Pb2NbZrO6 (Fm-3m) (+1.5% uniaxial strain along [110], other dimensions held) was studied in r2SCAN+rVV10, where its density of states within about 0.2 eV of the Fermi energy equals 0.374 states/eV per atom, its strain energy equals 1.954 meV per atom and its applied uniaxial stress (σ > 0 for tension) equals 2.920 GPa.

Sc4IrCuAl2 (#166) was studied in DFT-PBEsol, where its density of states within about 0.2 eV of the Fermi energy equals 0.609 states/eV per atom.

orthorhombic PtSi (Pnma) (+1% uniaxial strain along [010]) was studied in WC, where its density of states within about 0.2 eV of the Fermi energy equals 0.226 states/eV per atom.

ReSSe (#186) was studied in rev-vdW-DF2, where its density of states within about 0.2 eV of the Fermi energy equals 0.725 states/eV per atom.

Within vdW-DF-cx, selenium (Se) (#221) is found to have a density of states within about 0.2 eV of the Fermi energy of 0.516 states/eV per atom and a Fermi-surface average of vF of 15.77 10⁵ m/s.

Within RPBE, Pb2ZrRuO6 (P4mm) is found to have a density of states within about 0.2 eV of the Fermi energy of 0.282 states/eV per atom, a spin polarization ratio near the Fermi energy of -68.61 % and a maximum local spin moment of 1.315 μ_B.

simple cubic tin was studied in DFT-PBE (remark: doubtful), where its density of states within about 0.2 eV of the Fermi energy equals 0.597 states/eV per atom and its Fermi-surface average of vF equals 13.07 10⁵ m/s.

AuCuSn8 (#21) (+3% shear, axes [100] and [001]) was studied in SCAN (remark: doubtful), where its density of states within about 0.2 eV of the Fermi energy equals 0.418 states/eV per atom.

AgNiCu2Al4 (#47) was studied in DFT-PBEsol, where its density of states within about 0.2 eV of the Fermi energy equals 0.225 states/eV per atom.

Within DFT-PBE, a free-standing 2D crystal of VZrSe4 is found to have a density of states within about 0.2 eV of the Fermi energy of 0.502 states/eV per atom, a spin polarization ratio near the Fermi energy of 81.18 % and a maximum local spin moment of 1.221 μ_B.

ZrVN2 (Imm2) was studied in DFT-PBEsol, where its density of states within about 0.2 eV of the Fermi energy equals 0.606 states/eV per atom, its Fermi-surface average of vF equals 2.034 10⁵ m/s, its spin polarization ratio near the Fermi energy equals -13.94 % and its maximum local spin moment equals 0.329 μ_B.

Within DFT-PBE, Pb2TiNbO6 (P4/mmm) is found to have a density of states within about 0.2 eV of the Fermi energy of 0.243 states/eV per atom, a maximum local spin moment of 0.001 μ_B and a spin polarization ratio near the Fermi energy of 2.62 %.

fcc copper was studied in DFT (LDA), where its density of states within about 0.2 eV of the Fermi energy equals 0.289 states/eV per atom, its Fermi-surface average of vF equals 11.09 10⁵ m/s and its relative energy vs. the I4/mmm polymorph equals -41.87 meV per atom.

ferric oxide (Fe2O3) (#167) was studied in DFT-PBEsol (remark: doubtful: the run may have ended in a false, metastable or unconverged electronic or spin state), where its density of states within about 0.2 eV of the Fermi energy equals 0.800 states/eV per atom, its spin polarization ratio near the Fermi energy equals -97.96 % and its maximum local spin moment equals 0.933 μ_B. Measurements on it find an ordered moment of 5 μB (α, corundum, for Fe).

Ti2NbGe6 (#21) was studied in DFT-PBE, where its density of states within about 0.2 eV of the Fermi energy equals 0.352 states/eV per atom.

dibarium nitride (Ba2N) (#166) (1 GPa) was studied in DFT-PBE, where its density of states within about 0.2 eV of the Fermi energy equals 0.640 states/eV per atom, its Fermi-surface average of vF equals 2.768 10⁵ m/s, its polarization-averaged intraband plasma energy equals 2.153 eV, its intraband plasma energy for polarisation parallel to the basal plane equals 2.536 eV, its unscreened plasma frequency along c equals 1.024 eV and its ρ0λ averaged over transport directions equals 31.36 10⁻¹⁶ Ω m².

Ni3Al4 (#12) was studied in revPBE, where its density of states within about 0.2 eV of the Fermi energy equals 0.498 states/eV per atom.

Within DFT-PBEsol, Zr4CdAlC2 (#187) ((0001) biaxial strain, ε = +1.5%) is found to have a density of states within about 0.2 eV of the Fermi energy of 0.609 states/eV per atom.

Within DFT (LDA), ordered PtNiGa1.5Al1.5 (#6) ((001) biaxial strain, ε = +1.5%) is found to have a density of states within about 0.2 eV of the Fermi energy of 0.231 states/eV per atom.

Within DFT (LDA), CoNi2Si6 (I4/mmm) (+1% biaxial strain in the (110) plane) is found to have a density of states within about 0.2 eV of the Fermi energy of 0.179 states/eV per atom.

Ag5PdSn2 (#25) was studied in revPBE, where its density of states within about 0.2 eV of the Fermi energy equals 0.292 states/eV per atom.

Within DFT-PBE, palladium monosilicide (PdSi) (#225) (1.5 GPa) is found to have a density of states within about 0.2 eV of the Fermi energy of 0.535 states/eV per atom and a Fermi-surface average of vF of 9.446 10⁵ m/s.

Within DFT-r2SCAN, InGaScSb3 (#107) is found to have a density of states within about 0.2 eV of the Fermi energy of 0.438 states/eV per atom.

Within DFT (LDA), L12 LaPd3 (remark: doubtful) is found to have a density of states within about 0.2 eV of the Fermi energy of 0.234 states/eV per atom and a Fermi-surface average of vF of 7.550 10⁵ m/s.

Within DFT (LDA), ordered Cd0.8Mg0.2S0.6Te0.4 (#107) is found to have a density of states within about 0.2 eV of the Fermi energy of 0.135 states/eV per atom.

Within AM05, Cu3Au-type Ni3Pt is found to have a density of states within about 0.2 eV of the Fermi energy of 1.736 states/eV per atom, a spin polarization ratio near the Fermi energy of -56.53 % and a maximum local spin moment of 0.603 μ_B.

Within RPBE+SOC, ordered Si2.5Ge0.5C2 (#156) (16 GPa) is found to have a density of states within about 0.2 eV of the Fermi energy of 0.161 states/eV per atom.

cubic rhenium trioxide (5 GPa) was studied in SCAN (remark: doubtful), where its density of states within about 0.2 eV of the Fermi energy equals 0.206 states/eV per atom.

SnSi2CGe2 (#8) (+3.38% shear, axes [001] and [010]) was studied in PBE+SOC, where its density of states within about 0.2 eV of the Fermi energy equals 0.172 states/eV per atom.

Within DFT-PBE, TiNbGe2 (#65) (7.5 GPa) is found to have a density of states within about 0.2 eV of the Fermi energy of 0.514 states/eV per atom and a Fermi-surface average of vF of 4.259 10⁵ m/s.

NaMgNdHg (#216) (ε = +2% along [001], all other strain components zero) was studied in DFT-PBE (remark: not the ground state), where its density of states within about 0.2 eV of the Fermi energy equals 4.780 states/eV per atom, its Fermi-surface average of vF equals 0.650 10⁵ m/s, its spin polarization ratio near the Fermi energy equals 79.19 % and its maximum local spin moment equals 3.495 μ_B.

Cu4Ag2GaSn (#38) ((010) biaxial strain, ε = +1%) was studied in r2SCAN+rVV10, where its density of states within about 0.2 eV of the Fermi energy equals 0.257 states/eV per atom.